Computed values

- ferroelectric orthorhombic HfO2, C_O–Ti_Hf center, charge +1, spin 1/2, on the O site with 3 Hf at a mean 2.10 Å, about C1 symmetry, nucleus: Hf with 7 O at 2.09 to 2.27 Å, 3.11 Å from the atom with the most spin: hybrid DFT (HSE06) (remark: hardly checked against measurements for such a metal; this charge is never the stable one; the electron may be partly the host's own; the isotropic part lacks core polarization) principal ¹⁷⁷Hf hyperfine value (smallest in size) 17.4 MHz, principal ¹⁷⁷Hf hyperfine value (middle in size) 17.8 MHz, principal ¹⁷⁷Hf hyperfine value (largest in size) 21.9 MHz